Computed values

crystal & space group & theory & mean atomic volume [Å^3/atom] \\
\hline
NaLi5As2 & P4/nmm & r²SCAN & 15.4 \\